crystal; symmetry; system; functional; remark; result
gaseous Ga(OH)3; -; name: trihydroxogallium; PBE0-D3(BJ)//ωB97X-D3(BJ); not checked against measurements; "vertical IP 11.28 eV; adiabatic ionisation energy 10.68 eV; adiabatic electron affinity 0.58 eV; VDE of the anion 1.97 eV"
gas-phase ion-pair formation e⁻ + GeMe3(SiMe3) → GeMe3⁻ + SiMe3⁺ + e⁻; -; -; r2SCAN-D4//ωB97X-D3(BJ); not checked against measurements; thermodynamic threshold energy at 0 K 8.19 eV
SiH2I2 on the (101) surface of α-cristobalite SiO2 carrying 4.9 Si–CH3 groups per nm²; -; associative (non-dissociative) adsorption at 0.61 nm⁻²; RPBE-D3//r2SCAN+rVV10; not checked against measurements; E_ads (negative for stable adsorption) -0.42 eV
clean Si(001) 2×1; -; reaction SiH4(g) → SiH3* + H* (dissociative adsorption) at the two atoms of one dimer (bare Ge and bare Ge), surface supercell of 2.36 nm²; transition-state theory on HSE06-D3(BJ)//r2SCAN+rVV10; r2SCAN+rVV10 missed its lab check on barriers; "log10(k/s⁻¹) from the adsorbed state at 800 °C 9.4; log10(k/s⁻¹) from the adsorbed state at 1000 °C 9.9"
ZnO (zinc oxide); -; diffusion of Zn-site Mg via Zn vacancies, path: the lowest for long-range travel within one plane, charge -2; HSE06; "a rival form or path lies close; not checked against measurements"; "minimum eigenvalue of ΔP_ij = P_ij(saddle) − ⟨P_ij(ground state)⟩, averaged over orientations, P being the elastic dipole tensor (positive for expansion) -4.4 eV; second-largest eigenvalue of the migration dipole tensor P_sad − ⟨P_gs⟩, ground state averaged over its orientations, positive sign for dilation 1.4 eV; highest principal value of the activation elastic dipole tensor (saddle point minus orientation-averaged ground state, positive for expansion) 3.1 eV"
monoclinic InGaZnO4 (IGZO); P2/m; Ga_Zn-Zn_Ga pair, Ga and Zn ordered in rows, charge +1, spin 1/2, about C1 symmetry, nucleus: Zn with 4 O at 1.95 to 2.04 Å, 2.04 Å from the atom with the most spin; HSE06; -; "⁶⁷Zn quadrupolar coupling constant C_Q 16.7 MHz; η_Q 0.47; net unpaired spin inside the atomic Voronoi polyhedron 0.001 electrons; s-projected spin magnetization within the atom's PAW sphere -0.004 electrons; spin-up minus spin-down p occupation in the atom's PAW sphere -0.005 electrons; d-projected spin magnetization within the atom's PAW sphere 0.009 electrons"
O⁻ production by DEA to gas-phase MnO(OH) with Mn(OH) as the neutral fragment; -; -; ωB97M-V//ωB97X-D3(BJ); "not checked against measurements; spin-contaminated"; thermodynamic threshold energy at 0 K 2.68 eV
dissociative attachment (e + BiS → Bi⁻ + S, gas phase); -; -; PBE0-D3(BJ)//ωB97X-D3(BJ); not checked against measurements; thermodynamic threshold energy at 0 K 2.25 eV
Ta((CH3)3CN)(CH3NCH2)(N(CH3)2)2 adsorbed on Al-terminated Al3Ta(110); -; -; rev-vdW-DF2; this method missed its lab check; reaction energy to form it from solid tantalum and gaseous CH4, NH3 and H2 5.18 eV
GaN (P63mc) with O on 1.39% of the N sites (6.1×10²⁰ cm⁻³); -; periodic array of neutral dopants, at the undoped r2SCAN lattice, no spin-orbit coupling; TASK on r2SCAN geometries; not checked against measurements; number of conduction electrons per impurity atom 1
isolated neutral Al–V diatomic system; -; pair energy minus the sum of the isolated-atom energies, lowest state found; scalar-relativistic MP2; not checked against measurements; "pair interaction energy at an interatomic distance of 1.6 Å 5.382 eV; pair interaction energy at an interatomic distance of 1.8 Å 1.677 eV; pair interaction energy at an interatomic distance of 2 Å 0.176 eV; pair interaction energy at an interatomic distance of 2.2 Å -0.509 eV"
splitting of a free Ta(CF3)F4 molecule into neutral Ta(CF3)F3 and F fragments; -; -; B2GP-PLYP-D3(BJ)//ωB97X-D3(BJ); not checked against measurements; BDE at 0 K 5.99 eV